| crystal | system | method | remark | result |
|---|---|---|---|---|
| C_O-H complex near the a-Al2O3/a-InGaZn4O7 interface | 1.9 Å deep in a-InGaZn4O7, measured from interface 1 | HISS | one site in one model; the glass itself may hold the carrier; the passivant doesn't stay bonded at the defect; includes a wider rearrangement of the stack; the same calculation in HSE06 missed its lab check | Fermi level above the amorphous InGaZn4O7 VBM at which charge states 0 and -1 have equal formation energy 3.06 eV |
| N-on-O substitutional defect near the amorphous HfO2/amorphous InGaZn4O7 heterointerface | 0.5 Å deep in a-InGaZn4O7, measured from interface 1 | TASK | one site in one model; the glass itself may hold the carrier; the defect moves or rebonds away from this site; the same calculation in HSE06 missed its lab check | Fermi level above the amorphous InGaZn4O7 VBM at which charge states +3 and -1 have equal formation energy 0.90 eV |